Q: What does r2SCAN give for a single Cl-for-O substitution in an amorphous oxide with cation composition In:Ga:Zn = 1:3:6 (oxygen position formerly bound to gallium (1.84 Å) and zinc (1.99, 2.01, 2.07 Å), electron chemical potential at the CBM, atomic references ½Cl₂ and ½O₂) (remark: a learned potential made the glass; not checked against measurements; one site in one model)?
A: The formation energy in charge state +1 is 1.50 eV.

Q: What does HISS give for a missing gallium atom with 2 added H near the interface of amorphous Al₂O₃ on amorphous InGa₃Zn₂O₈ (2.2 Å from interface 1 on the amorphous InGa₃Zn₂O₈ side) (remark: one site in one model; includes a wider rearrangement of the stack; not checked against measurements)?
A: The reaction energy for defect passivation using H₂ molecules as source or sink of atoms, Fermi level at the middle of the amorphous InGa₃Zn₂O₈ band gap (exothermic negative) is -4.36 eV.

Q: What does detailed balance with unit sticking on rev-vdW-DF2 give for Al(C₂H₅)₂Cl adsorbed on Al-terminated theta-CuAl₂(001) (remark: this method missed its lab check on binding energies)?
A: The desorption rate constant at 200 °C, log10(k/s⁻¹) is 2.1, the desorption rate constant at 300 °C, log10(k/s⁻¹) is 4.8 and the desorption rate constant at 400 °C, log10(k/s⁻¹) is 6.6.

Q: What does r2SCAN give for an oxygen interstitial in bixbyite indium oxide (energetically preferred configuration in each charge state) (remark: not checked against measurements)?
A: The relaxation volume in charge state +2 with the Fermi level at the valence band maximum is 11.6 Å³, the V_rel (q = +2, E_F = CBM) is 22.4 Å³, the biaxial strain coefficient of the defect formation energy ((001) plane, tensile positive), lowest value over all orientations, charge state +2, Fermi energy at the valence-band edge is -193 meV/%, the maximum dE_f/dε over defect orientations for biaxial tensile strain in the (001) plane, q = +2, E_F at the VBM is -49 meV/%, the lowest slope of formation energy vs. tensile strain among defect orientations, uniaxial stress along [110], charge +2, Fermi level at the valence band maximum is -77 meV/% and the max ∂E_form/∂ε for [110] uniaxial stress, tension positive, maximum taken over orientations, charge state q = +2, ε_F = VBM is 6 meV/%.

Task: estimate the HSE06 result for a zinc vacancy defect next to gallium on the zinc site in monoclinic IGZO (P2/m) (Ga and Zn ordered in rows, charge 0, spin 1/2, about Cs symmetry, nucleus: Ga with 5 O at 1.86 to 2.15 Å, 4.47 Å from the atom with the most spin, mean of 2 alike) (remark: this charge is never the stable one; the isotropic part lacks core polarization).
Answer: smallest-magnitude principal value of the ⁶⁹Ga hyperfine tensor -5.96 MHz, intermediate-magnitude principal value of the ⁶⁹Ga hyperfine tensor -7.11 MHz and gallium-69 hyperfine parameter along the principal axis of strongest coupling -7.30 MHz

Task: estimate the r2SCAN+rVV10 result for MoCl5 adsorbed on a full inhibitor layer of aniline (bound by aniline + OH* → C6H6N* + H2O; 2.7 per nm²) on amorphous TiO₂ film surface with an areal OH density of 4.1/nm² (supercell area of 1.46 nm²) (remark: not checked against measurements; includes a rearrangement of the surface; its electronic state is in doubt; one patch of a glass that a learned potential made).
Answer: energy of molecular adsorption, with negative values meaning bound -1.61 eV

Q: What does scalar-relativistic PBE0 give for the cadmium–hafnium neutral-atom pair in isolation (lowest state found, impact parameter b = 0, vs. E_cm) (remark: not checked against measurements; lacks spin-orbit coupling, which matters here)?
A: The turning-point distance for a collision energy of 1 eV is 2.342 Å, the turning-point distance for a collision energy of 3 eV is 2.119 Å, the turning-point distance for a collision energy of 10 eV is 1.806 Å, the turning-point distance for a collision energy of 30 eV is 1.512 Å and the turning-point distance for a collision energy of 100 eV is 1.212 Å.

Q: What does PBEsol give for a 2-atom In cluster on α-cristobalite SiO2(101) with 4.9 F per nm² (lowest form found, unreacted with the surface) (remark: the same calculation in r2SCAN+rVV10 missed its lab check)?
A: The per-atom dissociation energy of the supported cluster into isolated adatoms is 0.65 eV, the single-atom removal energy, referenced to an isolated adatom on the surface is 1.30 eV and the per-atom atomisation energy of the adsorbed cluster into gas-phase atoms, leaving the clean slab is 0.82 eV.

Task: estimate the ωB97M(2)//PBE0-D3(BJ) result for the gas-phase reaction GaH2(SiH3) → GaH(SiH3) + H (remark: not checked against measurements).
Answer: bond-breaking enthalpy at 298 K 330.1 kJ/mol

Task: estimate the r2SCAN+rVV10 result for an adsorbed Au monomer on Si(100)-(2×1) with one H at each end of every surface dimer (remark: this method missed its lab check on metal adatoms).
Answer: energy of adsorption from the free atom (negative for stable adsorption) -2.392 eV

Q: What does LAK on r2SCAN geometries give for a Zn atom (neighbours O at 1.90, 1.94 and 1.96 Å; nearest metal Ga at 2.97 Å; 3.85 Å from the defect) at an O vacancy (charge +1; the missing O was bonded to 1 Ga and 3 Zn; nearest metals Ga at 2.0 Å, Zn at 2.1 Å, Zn at 2.3 Å, Zn at 2.4 Å and Zn at 3.5 Å) in amorphous Ga-Zn oxide (Ga:Zn = 1:2) (remark: a learned potential made the glass; this form is never the stable one in HSE06)?
A: The local s spin magnetization inside the PAW sphere is 0.004 electrons, the p-electron spin moment of the atom within its PAW sphere is 0.002 electrons and the d-orbital spin population in the atom's PAW sphere is 0.001 electrons.

Task: estimate the RPBE//rev-vdW-DF2 result for the reaction cyclo[C(CCH)CHCH(O)CHCHCH]* → cyclo[C(CC)CHCH(O)CHCHCH]* + H* on Mo(111) (remark: not checked against measurements).
Answer: reaction energy with each species adsorbed separately -0.60 eV

Task: estimate the PBEsol (partly with r2SCAN force constants) + T-matrix and Boltzmann transport result for substitutional scandium on the carbon site in 4H-silicon carbide (4H polytype, hexagonal C site, charge state +1, Sc relaxed off-center, resembling a vacancy-interstitial pair, free-carrier scattering neglected, defect concentration 1×10²⁰ cm⁻³, directionally averaged) (remark: the same calculation in r2SCAN missed its lab check on dopants that give free carriers; from a small supercell, whose images affect the defect strongly).
Answer: lattice thermal conductivity at 300 K with defect scattering from the mass difference only 270 W/(m·K)

Q: What does LDA give for rutile TiO₂–SnO₂ with (100) superlattice ordering (P2/m phase, 5/1 stacking of cation planes, no applied stress, in the undistorted rutile frame) (remark: not checked against measurements; the rutile cell can't hold a distortion that may lower it)?
A: The unit-cell edge length a is 4.589 Å, the unit cell parameter b is 4.580 Å, the unit cell parameter c is 2.962 Å and the V/Z is 31.13 Å³.

Task: estimate the scalar-relativistic r2SCAN result for an isolated pair of neutral Al and Tc atoms (lowest electronic state found).
Answer: energy of the next electron configuration found above the lowest at 1.8 Å separation 0.19 eV, energy of the next electron configuration found above the lowest at 2 Å separation 0.87 eV and energy of the next electron configuration found above the lowest at 2.2 Å separation 0.54 eV

Task: estimate the RPBE//rev-vdW-DF2 result for the reaction CCHCHCHCCHC* → CCHCCHCHCC* + H* on Ru(10-11) (remark: not checked against measurements).
Answer: reaction energy with each species adsorbed separately 0.16 eV